Calculated properties

Compound; Symmetry; Method; Density of states within about 0.2 eV of the Fermi level [states/eV per atom]; Mean Fermi velocity [10⁵ m/s]
ZrPt2Cu; I4/mmm; hybrid DFT (HSE06); 0.317; 6.919